Calculated properties

In5N2P2Sb (space group I-4m2), (100) surface, 7.8 Å film by DFT-PBEsol → surface formation energy 0.55 J m-2
MoSi2-type PdTi2, gallium substituting for palladium, substituted fraction x = 1/9 by DFT-PBEsol → density of states N(E) averaged over approximately E_F ± 0.4 eV 0.810 states/eV per atom
AlNb6W (space group Pm-3), neutral aluminum on the tungsten site, supercell of 32 atoms by HSEsol → density of states N(E) averaged over approximately E_F ± 0.4 eV 0.716 states/eV per atom
HfN3Sc2 (space group P-3m1), neutral hafnium vacancy, supercell of 24 atoms by HISS → density of states N(E) averaged over approximately E_F ± 0.4 eV 0.001 states/eV per atom